monoclinic Ti6CoCu5 (0 0 1) (No. 12) (18.9 Å film) was studied in EAM (force field), where its E_surf equals 1.57 J m-2. A substitutional tellurium impurity at the antimony site (site 2 of 2) in tetragonal La4Sb3Bi (No. 139) (1 in 12) was studied in GGA-PBEsol, where its electronic density of states near the Fermi level (within about 0.4 eV) equals 0.204 states/eV per atom. HfNiAuAl (P-3m1) was studied in HSE06, where its electronic density of states near the Fermi level (within about 0.4 eV) equals 0.328 states/eV per atom. Within GGA-PBEsol, neutral antisite magnesium on the barium sublattice in rhombohedral Ba2Mg3Al (No. 166) (24-atom cell, from the pure elements) is found to have a defect formation enthalpy ΔHf of 0.73 eV.